compound; case; functional; remark; result
two-layer vdW heterostructure stacked AbA BaB with WSe2 beneath H-WSTe (S-W-Te from the bottom); anion positions in capital letters, lowest plane first, strained to remove the lattice mismatch; rev-vdW-DF2; not checked against measurements; "ΔV (top vacuum − bottom vacuum) 1350.1 mV; interlayer shear frequency ωS in the rigid-layer model 14.5 cm⁻¹; interlayer breathing mode of rigid layers 27.2 cm⁻¹"
a parallel bilayer of PtSe2 on GaSe in AbbA BcA stacking; sites lettered from the bottom, anions in capitals, strained to a common lattice; optB86b-vdW; not checked against measurements; "ΔV (top vacuum − bottom vacuum) -237.7 mV; interlayer shear frequency ωS in the rigid-layer model 14.9 cm⁻¹; interlayer breathing mode of rigid layers 24.2 cm⁻¹"
bilayer WSe2 (bottom)/MoSSe (top, S-Mo-Se going up) with stacking sequence AbA CaC; anion positions in capital letters, lowest plane first, strained to remove the lattice mismatch; HSE06-D3(BJ) on r2SCAN+rVV10 geometries; not checked against measurements; ΔV (top vacuum − bottom vacuum) 739.6 mV
a 4-layer stack of H-MoTe2 in AbA BcB AbA BcB stacking; sites lettered from the bottom, anions in capitals; HSE06-D3(BJ) on r2SCAN+rVV10 geometries; not checked against measurements; "ΔV (top vacuum − bottom vacuum) -51.6 mV; 2D polarization Pz (+z upward, normal to the layers) -0.457 pC/m"
a bilayer of WSSe (Se-W-S from the bottom) on MoSSe (Se-Mo-S from the bottom) in AbA BcB stacking; sites lettered from the bottom, anions in capitals, strained to a common lattice; rev-vdW-DF2; not checked against measurements; "ΔV (top vacuum − bottom vacuum) -1388.4 mV; interlayer shear frequency ωS in the rigid-layer model 16.6 cm⁻¹; interlayer breathing mode of rigid layers 30.2 cm⁻¹"
a 3-layer stack of GaS in AbbA CaaC AbbA stacking; sites lettered from the bottom, anions in capitals; HSE06-D3(BJ) on r2SCAN+rVV10 geometries; not checked against measurements; "ΔV (top vacuum − bottom vacuum) 0.0 mV; 2D polarization Pz (+z upward, normal to the layers) 0.000 pC/m"
bilayer of H-MoSTe (Te-Mo-S from the bottom) on MoSe2 in AbA AcA stacking; anion positions in capital letters, lowest plane first, strained to remove the lattice mismatch; optB86b-vdW; not checked against measurements; ΔV (top vacuum − bottom vacuum) -1366.0 mV
bilayer of GaSe-type In2SSe (Se-In-In-S from the bottom) on InSe in AbbA AccA stacking; anion positions in capital letters, lowest plane first, strained to remove the lattice mismatch; HSE06-D3(BJ) on r2SCAN+rVV10 geometries; not checked against measurements; ΔV (top vacuum − bottom vacuum) -182.1 mV
5-layer stack of MoS2 in AbA BcB CaC AcA BaB stacking; stacking listed bottom to top, anions in uppercase; HSE06-D3(BJ) on r2SCAN+rVV10 geometries; not checked against measurements; "ΔV (top vacuum − bottom vacuum) -51.8 mV; 2D polarization Pz (+z upward, normal to the layers) -0.459 pC/m"
antiparallel two-layer stack with HfSe2 below, PtSe2 above and atomic planes ordered AbC AcB from the bottom up; anion positions in capital letters, lowest plane first, strained to remove the lattice mismatch; rev-vdW-DF2; not checked against measurements; "ΔV (top vacuum − bottom vacuum) -43.6 mV; interlayer shear frequency ωS in the rigid-layer model 14.2 cm⁻¹; interlayer breathing mode of rigid layers 27.5 cm⁻¹"
an antiparallel bilayer of SnSe2 in AbC AcB stacking; at +4% biaxial strain, sites lettered from the bottom, anions in capitals; optB86b-vdW; not checked against measurements; "ΔV (top vacuum − bottom vacuum) 43.4 mV; interlayer shear frequency ωS in the rigid-layer model 21.4 cm⁻¹; interlayer breathing mode of rigid layers 29.6 cm⁻¹; V_top − V_bottom (mean electrostatic potential at each layer's atoms) 47.7 mV"
parallel bilayer of GaSe-type AlTe on InSe in AbbA CaaC stacking; anion positions in capital letters, lowest plane first, strained to remove the lattice mismatch; rev-vdW-DF2; not checked against measurements; "ΔV (top vacuum − bottom vacuum) 187.0 mV; interlayer shear frequency ωS in the rigid-layer model 13.4 cm⁻¹; interlayer breathing mode of rigid layers 23.9 cm⁻¹"
AcBbA BcCaB structure of bilayer α-In2Se3 with octahedral sides out and tetrahedral sides in; +2% in-plane biaxial strain, sites labeled bottom to top, uppercase for anions and lowercase for cations; HSE06-D3(BJ) on r2SCAN+rVV10 geometries; "not checked against measurements; a layer's own planes slip at some shifts, so it may keep its form only by symmetry"; ΔV (top vacuum − bottom vacuum) 12.8 mV
parallel bilayer of HfS2 on GaS midway between AbbA BcA and AbbA CaB stacking; anion positions in capital letters, lowest plane first, strained to remove the lattice mismatch; optB86b-vdW; not checked against measurements; ΔV (top vacuum − bottom vacuum) -27.1 mV
parallel bilayer of WSi2N4 on MoSi2N4 in AbBcBbA AbBcBbA stacking; anion positions in capital letters, lowest plane first, strained to remove the lattice mismatch; rev-vdW-DF2; not checked against measurements; ΔV (top vacuum − bottom vacuum) 1.2 mV
bilayer of GaSe-type Ga2SSe (Se-Ga-Ga-S from the bottom) on H-MoTe2 midway between AbA BaaB and AbA CbbC stacking; anion positions in capital letters, lowest plane first, strained to remove the lattice mismatch; optB86b-vdW; not checked against measurements; ΔV (top vacuum − bottom vacuum) -220.1 mV